DFT results

Rh2CuAl8 (space group C2/m), Ge(Al) (13-fold site), substituted fraction x = 1/24 / r2SCAN+SOC / energy of substitution: 0.57 eV
rhombohedral BiAlO3 (space group R3c), P(Bi), substituted fraction x = 1/8 / PET-OMat-S (machine-learned potential) / energy of substitution: -0.10 eV
TiRh7 (space group Fm-3m), Zr substituting for Ti, 1 in 4 / hybrid DFT (HSE06) / energy of substitution: -0.23 eV
Ti2InS (space group R-3m), Zr(Ti), substituted fraction x = 1/14 / DFT (PBEsol) / energy of substitution: -0.19 eV
Zn2PBr (space group P-4m2), Se(Br), substituted fraction x = 1/8 / DFT (PBEsol) / energy of substitution: 0.98 eV
Co3Si (space group P63/mmc), Nb(Co), substituted fraction x = 1/18 / r2SCAN+rVV10 / energy of substitution: 0.04 eV
chalcopyrite MgGeP2, Pt(Mg), substituted fraction x = 1/8 / hybrid DFT (HSE06) (remark: doubtful: it includes the strain energy of another functional's geometry) / energy of substitution: 1.06 eV
zinc-blende AlAs, Ni(Al), substituted fraction x = 1/16 / hybrid DFT (HSE06) (remark: doubtful: it includes the strain energy of another functional's geometry) / energy of substitution: 2.17 eV
TaCo2Al (space group Fm-3m), Sb substituting for Co, 1 in 16 / OFR2 (remark: doubtful: it includes the strain energy of another functional's geometry) / energy of substitution: 4.17 eV
Hf3Co2Zn3 (space group P31m), Fe(Co), substituted fraction x = 1/6 / hybrid DFT (HSE06) / energy of substitution: 1.14 eV
Nb2Pd (space group P4/nmm), vanadium on the niobium site (next to 13 Nb and 1 Pd), substituted fraction x = 1/16 / PET-OMat-S (machine-learned potential) / energy of substitution: 0.22 eV
V3Co (space group Pm-3n), Cu(Co), substituted fraction x = 1/8 / MACE-MPA-0 (machine-learned potential) / energy of substitution: 1.17 eV
Cu3AsS4 (space group I-42m), Sn(S), substituted fraction x = 1/16 / r2SCAN+D3(BJ)-ATM (remark: doubtful: it includes the strain energy of another functional's geometry) / energy of substitution: 1.60 eV
Mg2Fe3P (space group R-3m), Ru substituting for Fe, 1 in 12 / AM05 (remark: not the ground state; doubtful: it includes the strain energy of another functional's geometry) / energy of substitution: 0.02 eV
MnAu3Cu4 (space group Pmma), Fe(Mn), substituted fraction x = 1/4 / DFT (r2SCAN) / energy of substitution: 0.93 eV
Ba2Ga3Sn (space group Pmm2), Zn(Sn), substituted fraction x = 1/4 / DFT (PBEsol) / energy of substitution: 1.00 eV
Heusler NbCo2Al (space group Fm-3m), Sn substituting for Nb, 1 in 8 / DFT (r2SCAN) / energy of substitution: 1.57 eV
TiNb3Co8 (space group P3m1), Zr(Nb) (next to 12 Co and 4 Nb), substituted fraction x = 1/9 / r2SCAN+rVV10 (remark: doubtful: it includes the strain energy of another functional's geometry) / energy of substitution: -0.16 eV
Y5Sb3 (space group P63/mcm), As substituting for Sb, 1 in 12 / AM05 (remark: doubtful: it includes the strain energy of another functional's geometry) / energy of substitution: -0.24 eV
HfTe3 (space group P21/m), Ta(Hf), substituted fraction x = 1/8 / DFT (r2SCAN) (remark: doubtful: it includes the strain energy of another functional's geometry) / energy of substitution: 1.51 eV
L21 MnRu2Sb, Sc(Mn), substituted fraction x = 1/8 / hybrid DFT (HSE06) (remark: doubtful: it includes the strain energy of another functional's geometry) / energy of substitution: -2.03 eV
pyrite-type PbO2 (space group Pa-3), Rh(Pb), substituted fraction x = 1/8 / DFT (LDA) (remark: doubtful: it includes the strain energy of another functional's geometry) / energy of substitution: 0.99 eV
ZrSeTe (space group Cm), As(Te) (site 1 of 4), substituted fraction x = 1/12 / SG4 (remark: doubtful: it includes the strain energy of another functional's geometry) / energy of substitution: 0.92 eV
RuO2 (space group Pa-3), Cu(Ru), substituted fraction x = 1/8 / DFT (r2SCAN) / energy of substitution: 2.03 eV
Hf3Pd3Zn2 (space group P63/mcm), Ni(Zn), substituted fraction x = 1/8 / DFT (r2SCAN) / energy of substitution: 0.69 eV
SnGeSi4 (space group Pm), P(Si) (site 4 of 8), substituted fraction x = 1/16 / hybrid DFT (HSE06) (remark: doubtful: it includes the strain energy of another functional's geometry) / energy of substitution: 0.58 eV
Sc2GaAl2N5 (space group R-3m), Ge substituting for Ga, 1 in 4 / DFT (r2SCAN) / energy of substitution: 1.89 eV
Ta2NbWS8 (space group P3m1), P(S) (site 4 of 8), substituted fraction x = 1/32 / rVV10 / energy of substitution: 2.08 eV
SrLaTi2O6 (space group Pmn21), N(O) (site 3 of 4), substituted fraction x = 1/24 / SCAN+rVV10 (remark: doubtful: it includes the strain energy of another functional's geometry) / energy of substitution: 2.85 eV
WMoSTe3 (space group Cm), I(Te) (site 1 of 3), substituted fraction x = 1/12 / hybrid DFT (HSE06) (remark: doubtful: it includes the strain energy of another functional's geometry) / energy of substitution: 0.78 eV
orthorhombic LaScO3 (space group Pnma), Se substituting for O (4-fold site), 1 in 24 / DFT (PBEsol) / energy of substitution: 5.07 eV
Hf2ZrTiSe8, Cl substituting for Se (site 2 of 4) in a sheet, 1 in 16 / SevenNet-l3i5 (machine-learned potential) / energy of substitution: -0.91 eV